| Crystal | Symmetry | Case | Method | Remark | Net magnetic moment [μB per atom] |
|---|---|---|---|---|---|
| MnO | R3m | - | r²SCAN | - | 0.0 |
| CdMn3N | Pm-3m | - | LDA (VWN) | not the ground state | 1.8 |
| FeO2 | P42nm | -0.8% uniaxial strain along [100] | r²SCAN | - | 0.0 |
| FeTaTe3 | P21/m | - | r2SCAN+D3(BJ) | - | 0.5 |
| FeLaF6 | Fm-3m | -0.8% biaxial strain in the (110) plane | PBEsol+U | - | 0.6 |
| MnEuSbF | Pmmn | - | PBEsol | - | 0.0 |
| Mn2MgSe2Te | Imm2 | on the lattice of MgZn2Se2Te | vdW-DF-C09 | - | 1.7 |
| NiAgScMg | F-43m | on the lattice of MgScPdNi | PBEsol | - | 0.0 |